Computed values

Task: estimate the r2SCAN+D3(BJ) result for BaMgCu2P2 [#164] ((10-10) biaxial strain, ε = +3%).
Answer: D(E) averaged from about 0.2 eV below to about 0.2 eV above EF 0.109 states/eV per atom

Q: What does HSE06+D3 give for C5N4 [#161] (under 1 GPa pressure)?
A: The computed electronic band gap is 7.41 eV.

Task: estimate the r2SCAN+D3(BJ) result for monoclinic benzene (C6H6) (under 1 GPa pressure) (remark: without LO-TO splitting).
Answer: ω_max(Γ) 3206 cm-1

Task: estimate the SCAN result for SrTaNO2 [#99].
Answer: electron band mass 0.52 m0

Q: What does DFT (r2SCAN) give for MoCl3 [Pm-3m] (at 1.5 GPa)?
A: The unit-cell parameter a is 4.739 angstrom, the ρ is 3.156 g/cm³, the ⟨dNN⟩ is 2.370 angstrom, the min. Mo–1NN distance is 2.370 angstrom, the maximum distance from Mo to its first-shell neighbors is 2.370 angstrom and the relative change in volume ΔV/V0 is -2.220 %.
As measured, MoCl3 (phase not stated) at ambient pressure has a density of 3.74 g/cm³.

Q: What does r2SCAN+rVV10 give for antimonselite (antimony selenide)?
A: The E_f is -0.29 eV/atom.
In experiments on Sb2Se3 (Pnma), the formation enthalpy is -127 kJ/mol, or -0.263 eV/atom (orthorhombic).

Task: estimate the PET-OMat-S (machine-learned potential) result for Yb3InN2 [#194] (remark: doubtful: it relaxed to a cell whose proportions differ from the given one's by over 8%).
Answer: G_Hill 67.36 GPa, Young's modulus (Voigt–Reuss–Hill average) 166.1 GPa, elastic tensor component C11 214.6 GPa, elastic tensor component C12 60.14 GPa, elastic tensor component C13 53.34 GPa and elastic tensor component C33 174.2 GPa

Q: What does DFT (r2SCAN) give for Al2B3As3Sb2 [#44] (+3% [010] uniaxial strain)?
A: The V/N is 19.5 A^3/atom.